DFT results

Within an optimally tuned hybrid (PBE-based), NaGaTe2 (space group I4/mcm) is found to have a tuned percentage of short-range HF exchange of 31.2 % and a ⟨r²⟩ − ⟨r⟩² of the Wannier function used for tuning of 2.96 Å².
PdSn3 (space group Cmce, #64) was studied in DFT-r2SCAN, where its enthalpy of formation equals -0.20 eV/atom.
Within DFT-r2SCAN, In3SnO6 (space group R-3) is found to have an enthalpy of formation of -1.70 eV/atom.
Tl2Zr3Te6 (space group C2/m) was studied in DFT-r2SCAN, where its magnetization M equals 0.00 μ_B/atom.
Within DFT-r2SCAN, pyrite-type palladium diantimonide is found to have a G-modulus of 37 GPa and a Young's modulus (Y) of 98 GPa.
Sr5Bi2O2 (space group P4/mmm, #123) was studied in DFT-r2SCAN, where its magnetization M equals 0.00 μ_B/atom.
Within DFT-r2SCAN, the TiNb7Ga24(001) surface (space group P4/mmm, #123) is found to have a surface energy σ of 1.52 J/m².
SrBiO3 (space group P21/c) was studied in DD-r2SCANH with spin-orbit coupling, where its difference between the lowest direct and fundamental band gaps (E_dir − Eg) in DD-r2SCANH equals 0.86 eV.
An antimony dopant on a tantalum site (SbTa) in Ca2AgTaO6 (space group P21/m, #11) was studied in r2SCAN, against HSE06's band edges, where its donor level below the CBM equals 1.51 eV and its depth of the deepest CTL from the closest band edge equals 0.17 eV.
Within DFT-r2SCAN, MgNi7S16 (space group R-3, #148) is found to have a cell volume per atom of 15.8 Å^3/atom.
U2Pt2Cd (space group P4/mbm) was studied in DFT-r2SCAN, where its surface energy γ of the lowest-energy face in its most stable termination equals 0.97 J/m².
Within DFT-r2SCAN, the LaCu3Ni4O12(110) surface (space group Im-3, #204) is found to have a surface energy σ of 1.31 J/m².